| crystal | space group | case | theory | remark | result |
|---|---|---|---|---|---|
| monoclinic HfO₂ | #14 | complex formed by zirconium incorporated on the hafnium sublattice and zirconium incorporated on the hafnium sublattice, spin magnetic moments of 0 and 1 μB in charge states 0 and -1, respectively | hybrid DFT (HSE06) | from an extrapolated curve; such values missed their lab check | E_rel (q = -1, from the q = 0 geometry) 0.76 eV; Huang-Rhys parameter for charge state -1, from the relaxed geometry of charge state 0 18 |
| alpha-Al2O3 | R-3c | interstitial Fe, net spin 1 μB at charge +3 and 0 μB at charge +2 | hybrid DFT (HSE06) | the spin is unsure; such values missed their lab check | E_rel (q = +3, from the q = +2 geometry) 1.14 eV; Huang-Rhys parameter for charge state +3, from the relaxed geometry of charge state +2 13; ħω_eff, charge state q = +3, along the +3/+2 configuration coordinate 77 meV; E_rel (q = +2, from the q = +3 geometry) 1.17 eV; Huang-Rhys parameter for charge state +2, from the relaxed geometry of charge state +3 14; ħω_eff, charge state q = +2, along the +3/+2 configuration coordinate 78 meV |
| diamond cubic Si | - | complex formed by a substitutional tin dopant and a substitutional zinc dopant, spin magnetic moments of 0 and 1 μB in charge states 0 and -1, respectively | DD-r2SCAN | such values missed their lab check | E_rel (q = 0, from the q = -1 geometry) 0.09 eV; Huang-Rhys parameter for charge state 0, from the relaxed geometry of charge state -1 3.8; ħω_eff, charge state q = 0, along the 0/-1 configuration coordinate 23 meV; E_rel (q = -1, from the q = 0 geometry) 0.10 eV; Huang-Rhys parameter for charge state -1, from the relaxed geometry of charge state 0 3.9; ħω_eff, charge state q = -1, along the 0/-1 configuration coordinate 24 meV |
| wurtzite GaN | #186 | complex formed by iron incorporated on the gallium sublattice and a vacancy on the gallium sublattice, spin magnetic moments of 2 and 3 μB in charge states 0 and -1, respectively | HISS | the spin is unsure; may be a broken-symmetry spin state; such values missed their lab check | E_rel (q = 0, from the q = -1 geometry) 0.69 eV; Huang-Rhys parameter for charge state 0, from the relaxed geometry of charge state -1 16; ħω_eff, charge state q = 0, along the 0/-1 configuration coordinate 37 meV; E_rel (q = -1, from the q = 0 geometry) 0.72 eV; Huang-Rhys parameter for charge state -1, from the relaxed geometry of charge state 0 16; ħω_eff, charge state q = -1, along the 0/-1 configuration coordinate 40 meV |
| 4H-SiC | - | complex formed by a silicon-on-carbon antisite defect and a fluorine interstitial, k configuration on the C sublattice, M(q = +3) = 0 μ_B, M(q = +2) = 1 μ_B | DFT (r2SCAN) | one charge is never the lowest (negative U); such values missed their lab check | E_rel (q = +3, from the q = +2 geometry) 1.32 eV; Huang-Rhys parameter for charge state +3, from the relaxed geometry of charge state +2 28; ħω_eff, charge state q = +3, along the +3/+2 configuration coordinate 45 meV; ħω_eff, charge state q = +2, along the +3/+2 configuration coordinate 36 meV |
| rutile SnO₂ | #136 | magnesium incorporated on the tin sublattice, spin magnetic moments of 3 and 2 μB in charge states +1 and 0, respectively | DD-r2SCAN | the same atoms are lower as another defect; the spin is unsure; from an extrapolated curve; such values missed their lab check | E_rel (q = +1, from the q = 0 geometry) 1.22 eV; Huang-Rhys parameter for charge state +1, from the relaxed geometry of charge state 0 33 |
| wurtzite AlN | #186 | complex formed by carbon incorporated on the nitrogen sublattice and a vacancy on the aluminum sublattice, spin magnetic moments of 1 and 0 μB in charge states +3 and +2, respectively | HISS | it has rearranged away from the named sites; the same atoms are lower as another defect; an unsure charge correction; such values missed their lab check | E_rel (q = +3, from the q = +2 geometry) 1.03 eV; Huang-Rhys parameter for charge state +3, from the relaxed geometry of charge state +2 22; ħω_eff, charge state q = +3, along the +3/+2 configuration coordinate 40 meV; E_rel (q = +2, from the q = +3 geometry) 1.30 eV; Huang-Rhys parameter for charge state +2, from the relaxed geometry of charge state +3 24; ħω_eff, charge state q = +2, along the +3/+2 configuration coordinate 49 meV |
| ZrHfO₄ | #7 | complex formed by fluorine incorporated on the oxygen sublattice and a hydrogen interstitial, O position, neighbour shell 1 Hf + 2 Zr averaging 2.11 Å, spin moment 1 μB at q = +1, 0 μB at q = 0, metastable at q = 0 | DFT (r2SCAN) | one charge is never the lowest (negative U); such values missed their lab check | E_rel (q = +1, from the q = 0 geometry) 1.18 eV; Huang-Rhys parameter for charge state +1, from the relaxed geometry of charge state 0 46; ħω_eff, charge state q = +1, along the +1/0 configuration coordinate 21 meV; ħω_eff, charge state q = 0, along the +1/0 configuration coordinate 24 meV |